Calculated properties

Q: What does r²SCAN+rVV10 give for BiSb(11-20) surface (R3m, #160)?
A: The surface energy is 0.66 J/m².

Q: What does r2SCAN meta-GGA give for SiO2(0 3 1) surface (Pm, #6) (remark: may be polar)?
A: The surface energy is 2.23 J/m².
In experiments on SiO2 (amorphous, fused silica), the mean surface energy is 0.3 J/m² (approximate, solid-vapour).

Task: estimate the r²SCAN+rVV10 result for Y2NbC2(10-14) surface (P-3m1, #164).
Answer: surface energy 1.97 J/m²

Q: What does r²SCAN+rVV10 give for Sn4O3S(3-1-21) surface (R3, #146)?
A: The surface energy is 0.42 J/m².

Task: estimate the r2SCAN meta-GGA result for the (141) surface of Sc2NbC3 (Immm).
Answer: surface energy 1.56 J/m²

Q: What does r²SCAN+rVV10 give for ZnIr2Se4(3 1 0) surface (Fd-3m, #227) (remark: may be polar)?
A: The surface energy is 1.16 J/m².

Task: estimate the r2SCAN meta-GGA result for the (101) surface of Y4TaN5 (C2/m).
Answer: surface energy 1.24 J/m²

Task: estimate the r2SCAN meta-GGA result for LiAg3(1 0 1) surface (I4/mmm, #139).
Answer: surface energy 0.92 J/m²

Q: What does r2SCAN meta-GGA give for ordered Ga1.5Al1.5O4(0 0 1) surface (Cm, #8) (remark: may be polar)?
A: The surface energy is 0.92 J/m².

Q: What does r2SCAN meta-GGA give for Ba2Sr3P3H(0 0 1) surface (C2/m, #12)?
A: The surface energy is 0.57 J/m².

Task: estimate the r²SCAN+rVV10 result for ordered Cs2Te1.5S1.5(1 0 -1) surface (P1, #1).
Answer: surface energy 0.26 J/m²

Q: What does r²SCAN+rVV10 give for the (010) surface of TlNbI3Br2Cl (P1) (remark: may be polar)?
A: The surface energy is 0.18 J/m².

Task: estimate the r2SCAN meta-GGA result for the (001) surface of Ti2Ta2O9 (C2/m).
Answer: surface energy 0.72 J/m²

Q: What does r2SCAN meta-GGA give for the (1 0 0) surface plane of BaBi2Si3O9(TeO3) (P213, #198)?
A: The surface energy is 0.66 J/m².

Q: What does r2SCAN meta-GGA give for ordered Cd0.5Zn0.5GeAs2(1 1 0) surface (I-4, #82)?
A: The surface energy is 0.63 J/m².

Task: estimate the r²SCAN+rVV10 result for Cs2TlP7(1 1 1) surface (Cc, #9).
Answer: surface energy 0.27 J/m²

Task: estimate the r2SCAN meta-GGA result for the (0001) surface of CaGaC3 (P6/mmm).
Answer: surface energy 0.56 J/m²

Task: estimate the r²SCAN+rVV10 result for the (111) surface of NF3 (I-43m).
Answer: surface energy 0.07 J/m²

Q: What does r2SCAN meta-GGA give for Ti2AlN(10-11) surface (P63/mmc, #194)?
A: The surface energy is 2.09 J/m².

Q: What does r²SCAN+rVV10 give for BaIn2Te4(0 1 0) surface (Cccm, #66)?
A: The surface energy is 0.43 J/m².

Q: What does r2SCAN meta-GGA give for the (11-20) surface of LaCoO3 (R-3c) (no spin)?
A: The surface energy is 1.47 J/m².

Q: What does r2SCAN meta-GGA give for the (331) surface of TiFeCo2 (Fm-3m)?
A: The surface energy is 2.67 J/m².

Task: estimate the r²SCAN+rVV10 result for BeInAsTe(11-20) surface (R3m, #160).
Answer: surface energy 0.61 J/m²

Q: What does r2SCAN meta-GGA give for CaLaRu(2 1 0) surface (P4/mmm, #123) (remark: perhaps lowered by a distortion)?
A: The surface energy is 0.50 J/m².

Q: What does r²SCAN+rVV10 give for the (111) surface of Cd4SbP3 (P21)?
A: The surface energy is 0.65 J/m².

Task: estimate the r²SCAN+rVV10 result for CdIn2SnP4(2 1 1) surface (I-4, #82).
Answer: surface energy 0.87 J/m²

Q: What does r2SCAN meta-GGA give for MnCoP4(1 0 1) surface (P21212, #18) (spin-paired calculation)?
A: The surface energy is 2.02 J/m².

Q: What does r2SCAN meta-GGA give for the (100) surface of SrCaHgGe (P4/nmm)?
A: The surface energy is 0.68 J/m².

Task: estimate the r2SCAN meta-GGA result for Cs2NaIrF6(1 1 1) surface (Fm-3m, #225).
Answer: surface energy 0.41 J/m²

Task: estimate the r2SCAN meta-GGA result for the (10-12) surface of ZnInF3 (P63/mmc).
Answer: surface energy 0.34 J/m²

Task: estimate the r2SCAN meta-GGA result for ScCuSi2As4(1 1 4) surface (I-4, #82).
Answer: surface energy 0.74 J/m²

Task: estimate the r²SCAN+rVV10 result for Sc2BeSi3(30-31) surface (P6/mmm, #191).
Answer: surface energy 1.49 J/m²